formula, case, theory, remark, 0 K dissociation energy [eV]
Ru(PF₃)₄⁻ + PF₃ dissociation channel of gas-phase Ru(PF₃)₅⁻, -, ωB97M-V//ωB97X-D3(BJ), not checked against measurements, 0.24
the gas-phase dissociation AlMe2(hmds)⁺ → AlMe2⁺ + hmds, hmds: bis(trimethylsilyl)amido, ωB97M-V//ωB97X-D3(BJ), not checked against measurements, 3.04
gas-phase dissociation RuH(iPr-amd)(CO)2⁻ → Ru(iPr-amd)(CO)2 + H⁻, "iPr-amd: N,N'-diisopropylacetamidinato", ωB97M-V//ωB97X-D3(BJ), not checked against measurements, 2.82
gas-phase dissociation ZrCp(NMe2)2⁺ → ZrCp(NMe2) + NMe2⁺ (rearranged), -, ωB97M-V//ωB97X-D3(BJ), not checked against measurements, 4.37
gas-phase dissociation Zr(SiMe3)(OMe)3⁺ → Zr(SiMe3)(OMe)2 + OCH3⁺ (rearranged), -, ωB97M-V//ωB97X-D3(BJ), not checked against measurements, 5.46
the gas-phase dissociation Co(CF3)(CO)3⁺ → Co(CF3)(CO)2⁺ + CO, -, ωB97M-V//ωB97X-D3(BJ), not checked against measurements; far from the other functionals, 1.13
gas-phase dissociation NbF5(OMe2)⁻ → NbF4(OMe2) + F⁻, -, ωB97M-V//ωB97X-D3(BJ), not checked against measurements, 3.50
gas-phase dissociation LaCl3(py)⁻ → LaCl2(py) + Cl⁻, py: pyridine, ωB97M-V//ωB97X-D3(BJ), not checked against measurements, 2.90
gas-phase dissociation PtMe3(NH2)⁺ → PtMe2(NH2)⁺ + CH3, -, ωB97M-V//ωB97X-D3(BJ), not checked against measurements, 1.71
the gas-phase dissociation CrCp(OH)⁻ → CrCp + OH⁻, -, ωB97M-V//ωB97X-D3(BJ), not checked against measurements, 3.27
the gas-phase dissociation SnF4(C2H4)⁻ (in loosely held pieces) → SnF4⁻ + C2H4, -, ωB97M-V//ωB97X-D3(BJ), not checked against measurements, 0.12
gas-phase dissociation S(NEtMe)2⁺ → S(NEtMe)⁺ + NEtMe, -, ωB97M-V//ωB97X-D3(BJ), not checked against measurements, 2.48
gas-phase dissociation As(NEt2)2(OH)⁺ → As(NEt2)2⁺ + OH, -, ωB97M-V//ωB97X-D3(BJ), not checked against measurements, 2.09
gas-phase dissociation RuH(hfac)(CO)2⁺ → RuH(hfac)(CO) + CO⁺, hfac: hexafluoroacetylacetonato, ωB97M-V//ωB97X-D3(BJ), not checked against measurements, 7.44
gas-phase dissociation MgCp(NEt2)⁻ → MgCp⁻ + NEt2, -, ωB97M-V//ωB97X-D3(BJ), not checked against measurements; the ion is at best metastable, 1.83
gas-phase dissociation Mg(NH2)(NHtBu)⁺ → Mg(NHtBu)⁺ (rearranged) + NH2, -, ωB97M-V//ωB97X-D3(BJ), not checked against measurements, 2.69
the gas-phase dissociation CoCp(CO)(N2)⁻ (in loosely held pieces) → CoCp(CO)⁻ + N2, -, ωB97M-V//ωB97X-D3(BJ), not checked against measurements; the double hybrid and the other functionals disagree; spin-contaminated, 0.06
gas-phase dissociation Mn(OH)(acac)⁺ → Mn(acac)⁺ + OH, acac: acetylacetonato, ωB97M-V//ωB97X-D3(BJ), not checked against measurements, 2.93
gas-phase dissociation Cu(nacnac)(NH3)⁻ (in loosely held pieces) → Cu(NH3)⁻ (as loosely held pieces) + nacnac, "nacnac: N,N'-dimethyl-2,4-pentanediiminato", ωB97M-V//ωB97X-D3(BJ), not checked against measurements; the ion is at best metastable; a dipole-bound anion wouldn't show in this basis, 2.27
the gas-phase dissociation Te(NHMe)(NEtMe)⁺ → Te(NHMe) + NEtMe⁺ (rearranged), -, ωB97M-V//ωB97X-D3(BJ), not checked against measurements; the ion is at best metastable, -0.14
Co(CO)₄⁺ + CF₃ dissociation channel of isolated Co(CF₃)(CO)₄⁺, -, ωB97M-V//ωB97X-D3(BJ), not checked against measurements; the double hybrid and the other functionals disagree; a ground state's spin is unsure, 1.31
the gas-phase dissociation Te(NEt2)(OH)⁻ → Te(OH)⁻ + NEt2, -, ωB97M-V//ωB97X-D3(BJ), not checked against measurements, 0.76
gas-phase dissociation W(CO)4(py)⁺ → W(CO)3(py) + CO⁺, py: pyridine, ωB97M-V//ωB97X-D3(BJ), not checked against measurements; far from the other functionals, 9.21
gas-phase dissociation Fe(CO)4(NMe3)⁺ → Fe(CO)3(NMe3) + CO⁺, -, ωB97M-V//ωB97X-D3(BJ), not checked against measurements; the double hybrid and the other functionals disagree, 8.86